fcc Cu symmetric tilt Σ5 (310)/[001] GB with Cr solute, solute coverage of one atom per 0.81 nm² by RPBE (remark: the same calculation in r2SCAN missed its lab check) → E<sub>seg</sub>,min (from a bulk Cu substitutional site, negative if bound) -0.46 eV